Crystal & Symmetry & Functional & Result \\
\hline
Pd8Ge & I4/mmm & DFT-r2SCAN & single-crystal elastic constant C11 263 GPa; single-crystal elastic constant C12 119 GPa; single-crystal elastic constant C13 171 GPa; single-crystal elastic constant C33 202 GPa; single-crystal elastic constant C44 59.3 GPa; single-crystal elastic constant C66 5.3 GPa \\
monoclinic InRuLa & C2/m, #12 & DFT-r2SCAN & single-crystal elastic constant C11 80.9 GPa; single-crystal elastic constant C12 59.2 GPa; single-crystal elastic constant C13 48.2 GPa; single-crystal elastic constant C22 91.8 GPa; single-crystal elastic constant C23 54.8 GPa; single-crystal elastic constant C33 148 GPa \\